PBE0+D3(BJ)-ATM run on SnSi4C5 [Cm, no. 8] finished: computed direct band gap = 2.907 eV
DFT (LDA) run on chalcopyrite AISe, +2% equibiaxial strain in (001) finished: lowest zone-center optical phonon frequency (negative if imaginary) = 27.82 cm^-1
DFT (PBEsol) run on HfZrTi2O8 [Pm], +1.5% uniaxial strain along [010] finished: electron effective mass = 1.48 m0
rev-vdW-DF2 run on Ge2Ga2S5 [P-3m1] finished: a = 3.659 Å, unit-cell parameter c = 15.00 Å, D_calc = 4.249 g/cm^3, ⟨d_NN⟩ = 2.525 Å
DFT (PBE) run on In3GaO6 [R3], +3.6% shear strain between [0001] and [11-20] finished: E(ε) − E(0) = 2.948 meV atom⁻¹, shear stress τ = 2.092 GPa
PBEsol+D3(BJ) run on Ga2AlPAs2 [I-4m2] finished: hole eff. mass (directional harmonic avg.) = 0.182 m0
DFT (PBE) run on β-pyrochlore RbOs2O6 finished: average DOS within approximately ±0.4 eV of the Fermi level = 0.604 states/eV per atom
GFN1-xTB (tight binding) run on Nb2Mo2S5Se3, 2D sheet, biaxial strain ε_∥ = +3% finished: average DOS within approximately ±0.2 eV of the Fermi level = 0.970 states/eV per atom, E(ε) − E(0) = 14.84 meV atom⁻¹, average in-plane stress σ_2D (+ tensile, − compressive) = 2.195 N/m